Simulation summary

Compound; System; Functional; Remark; Result
N on Si's site with added H near the interface of nitrided SiO2 on 4H-SiC(11-20); 2.3 Å into the 4H-SiC from interface 1; HSE06; "one site in one model; this method missed its lab check"; isotropic C-13 hyperfine coupling of the atom with the most spin at charge state -1 153.6 MHz
GeSe (amorphous); reaction Ge-Ge + CH3OH → Ge-OCH3 + H-Ge of one molecule with one Ge-Ge bond, at one 2.72 Å bond picked as typical, with the attacked Ge bonded to 2 Se and 1 Ge, and the leaving Ge to 2 Se and 2 Ge at angles of 114°, 115° and 127° to the bond, before the molecule comes; r2SCAN+rVV10; a learned potential made the glass; "net Bader charge of the germanium atom under attack 0.58 e; AIM charge on the departing germanium atom 0.46 e"
nitrogen interstitial in the subsurface region of Nb(110); 1.6 N atoms/nm², most stable site up to 2.15 Å deep; rev-vdW-DF2; -; "N z-coordinate relative to the top atoms of the clean slab (positive towards vacuum) -0.96 angstrom; shortest d(N–Nb) 2.01 angstrom; q_Bader(N) -1.62 e"
polar orthorhombic (Pca21) HfO2 with Gd on 6.25% of the cation sites and compensating vacancies on 1.56% of the O sites; (001) film at +2% biaxial strain, one quasi-random Hf30Gd2O63 cell, lowest unconstrained path found for polarization reversal in 32 formula units; LDA; "not checked against measurements; the path passes a structure below both polar states; its saddle is one of uniform reversal"; energy barrier to polarisation reversal, ΔEb 15.3 meV per formula unit
wet-etch step in which H3PO4 in water breaks the Hf-O bond of the HfO2 cluster model Hf(OH)F2-OHf(OH)3; 3 further explicit waters, etchant at 1 mol/L, a path on which the metal first binds the new group; PBE0-D3(BJ)/SMD//B3LYP-D4; "this method missed its lab check; no saddle was found, so a constrained structure stands in for it; in ωB97M-V/SMD it lies below a neighboring minimum, so is no barrier from that side; includes the metal's uptake of water; the metal may hold too few waters; forms with a further bridge, which can be much lower, were left out"; G_rel of the 3rd TS (Hf-O bond-breaking step, T = 25 °C, zero at isolated reactants) -95.4 kJ/mol
Pca2₁ HfO2:C (3.12% anion-site substitution, 3.12% of O sites vacant for charge compensation); stress-free, Hf32C2O60 cell, uniform polarization reversal with the polar and spacer layers swapping roles; r2SCAN+rVV10; "not checked against measurements; an electronic state is unsure"; "relative energy of the reversed state (initial state = 0, dopants not redistributed) 40.7 meV per formula unit; spontaneous polarisation along c, taken as half the switched charge 46.5 μC cm⁻²"
Si_Al point defect close to the interface of amorphous Al2O3 on amorphous InGa3Zn2O8; 0.3 Å into the amorphous Al2O3 from interface 2, at a site bonded to 4 O; HSE06; "one site in one model; shallow levels aren't counted"; charge state stable throughout the band gap of amorphous InGa3Zn2O8 1 e
wurtzite gallium nitride; As–vacancy complex (As_N–V_N), net spin 1 μB at charge +2 and 0 μB at charge +1; r2SCAN; "one charge is never the lowest (negative U); one charge would lose its carrier to a band"; "mass-weighted lattice relaxation ΔQ between the +2 and +1 charge states 2.89 amu^½ Å; maximum ionic displacement between the +2 and +1 charge states 0.19 angstrom"